When orthorhombic Dy3NS3 (space group Pnma) is calculated with r²SCAN, the mh* (∥ c) is 0.82 m_0, the hole effective mass along the a axis is 2.2 m_0 and the hole effective mass along b is 2.2 m_0.
When rhombohedral CoIn2GeO6 (space group R3) is calculated with r2SCAN+U, the in-plane (ab) hole effective mass is 3.3 m_0 and the mh* (∥ c) is 5.9 m_0.
When orthorhombic KPrF4 (space group Pnma) is calculated with r²SCAN, the hole effective mass along b is 16 m_0, the hole effective mass along the a axis is 23 m_0 and the mh* (∥ c) is 25 m_0.
When orthorhombic GaAl4P5 (space group Imm2) is calculated with r²SCAN, the hole effective mass along the a axis is 0.46 m_0, the mh* (∥ c) is 0.59 m_0 and the hole effective mass along b is 0.70 m_0.
We ran r²SCAN on Ba3Ir2H12 (space group P-3m1) and found that its in-plane (ab) hole effective mass is 26 m_0 and its mh* (∥ c) is 12 m_0.
When Rb2KRuOF5 (space group I4mm) is calculated with r²SCAN, the in-plane (ab) hole effective mass is 13 m_0.
We ran r2SCAN+rVV10 on orthorhombic CeY2S5 (space group Cmcm) and found that its mh* (∥ c) is 0.48 m_0, its hole effective mass along b is 2.2 m_0 and its hole effective mass along the a axis is 8.3 m_0.
We ran r2SCAN+rVV10 on triclinic C26H24Cd2N6O14 (space group P-1) and found that its hole effective mass along the a axis is 10 m_0.
When C16H14O7 (space group P-1) is calculated with r2SCAN+rVV10, the hole mass 8° off [1−10] is 5.3 m_0 and the effective mass of holes at 26° to the a-axis is 22 m_0.
We ran r²SCAN on triclinic TlPb2AlF8 (space group P-1) and found that its hole mass 12° off [01−1] is 3.2 m_0, its hole mass 18° off [111] is 4.5 m_0 and its effective mass of holes at 8° to the a-axis is 14 m_0.
When orthorhombic potassium octafluororhenate(VI) (K2ReF8) (space group Pnma) is calculated with r²SCAN, the hole effective mass along b is 9.6 m_0.
When RbLiSnS2 (space group C2/m) is calculated with r2SCAN+rVV10, the hole mass 26° off [101] is 0.83 m_0, the hole mass 3° off [10−1] is 3.3 m_0 and the hole effective mass along b is 3.9 m_0.
We ran r2SCAN+rVV10 on triclinic C9H6Br2Cl2N4O2 (space group P-1) and found that its effective mass of holes at 20° to the a-axis is 2.1 m_0, its effective mass of holes at 19° to the ab-plane normal is 4.4 m_0 and its hole mass 14° off the (010) normal is 12 m_0.
When Rb3GdBr6 (space group C2) is calculated with r2SCAN+rVV10, the hole mass 4° off [101] is 6.2 m_0, the hole effective mass along b is 8.3 m_0 and the effective hole mass mh parallel to [10−1] is 20 m_0.
When triclinic LiMn2O2(SO4)2 (space group P1) is calculated with r2SCAN+U, the hole mass 11° off [10−1] is 2.0 m_0, the hole mass 4° off [101] is 2.8 m_0 and the hole effective mass perpendicular to the ac plane is 42 m_0.
When monoclinic MgCd2WO6 (space group P21/c) is calculated with r²SCAN, the effective mass of holes at 4° to the a-axis is 3.1 m_0, the hole effective mass along b is 3.5 m_0 and the effective mass of holes at 4° to the ab-plane normal is 4.8 m_0.
When hexagonal Nd3NiGaSe7 (space group P63) is calculated with r²SCAN, the in-plane (ab) hole effective mass is 2.8 m_0 and the mh* (∥ c) is 3.9 m_0.
When monoclinic MnIn2Zr2S6 (space group C2/m) is calculated with r²SCAN, the effective mass of holes at 3° to the ab-plane normal is 0.19 m_0, the effective mass of holes at 3° to the a-axis is 0.64 m_0 and the hole effective mass along b is 2.2 m_0.
When triclinic C5H16CrN2O4 (space group P-1) is calculated with r2SCAN+rVV10, the effective mass of holes at 24° to the a-axis is 15 m_0, the hole mass 21° off [1−10] is 20 m_0 and the effective mass of holes at 19° to the ab-plane normal is 31 m_0.
When rhombohedral lanthanum scandium oxide (LaScO3) (space group R-3c) is calculated with r²SCAN, the in-plane (ab) hole effective mass is 1.5 m_0 and the mh* (∥ c) is 0.72 m_0.
When triclinic C16H12ClFO3S (space group P-1) is calculated with r2SCAN+rVV10, the effective mass of holes at 5° to the a-axis is 3.9 m_0 and the hole mass 19° off the (010) normal is 22 m_0.
We ran r2SCAN+rVV10 on triclinic C10H9Cl2NO3 (space group P-1) and found that its effective mass of holes at 2° to the a-axis is 5.0 m_0, its hole mass 11° off [1−1−1] is 29 m_0 and its hole mass 15° off [01−1] is 42 m_0.
We ran r2SCAN+rVV10 on tetragonal Ba5Sb2OSe (space group P4/mmm) and found that its in-plane (ab) hole effective mass is 0.25 m_0 and its mh* (∥ c) is 4.2 m_0.
When RuPS (space group P21/c) is calculated with r²SCAN, the effective mass of holes at 8° to the a-axis is 0.37 m_0, the hole effective mass along b is 1.4 m_0 and the effective mass of holes at 8° to the ab-plane normal is 4.2 m_0.
We ran r²SCAN on monoclinic CaCd2ZnO4 (space group P2/m) and found that its hole mass 13° off [10−1] is 0.91 m_0, its hole effective mass along b is 1.2 m_0 and its hole mass 14° off [101] is 1.2 m_0.
We ran r2SCAN+U+rVV10 on K2MgMnCl6 (space group R-3m) and found that its in-plane (ab) hole effective mass is 2.1 m_0.
We ran r2SCAN+U on orthorhombic CuCoGaO4 (space group Imma) and found that its hole effective mass along the a axis is 1.1 m_0 and its hole effective mass along b is 1.3 m_0.
When orthorhombic TlZnPdF6 (space group Imma) is calculated with r²SCAN, the hole effective mass along b is 1.0 m_0 and the hole effective mass along the a axis is 23 m_0.
We ran r²SCAN on orthorhombic Li2VTeO6 (space group Pnn2) and found that its hole effective mass along b is 21 m_0 and its mh* (∥ c) is 29 m_0.
We ran r2SCAN+rVV10 on monoclinic Rb2Ag2US4 (space group C2/m) and found that its hole effective mass along b is 0.94 m_0 and its hole effective mass along the a axis is 8.0 m_0.
When NiAs-type magnesium selenide is calculated with r²SCAN, the in-plane (ab) hole effective mass is 1.2 m_0 and the mh* (∥ c) is 2.6 m_0.
We ran r2SCAN+rVV10 on triclinic C13H19N5O3 (space group P-1) and found that its hole mass 26° off [10−1] is 13 m_0, its hole mass 23° off [01−1] is 26 m_0 and its hole mass 12° off [111] is 44 m_0.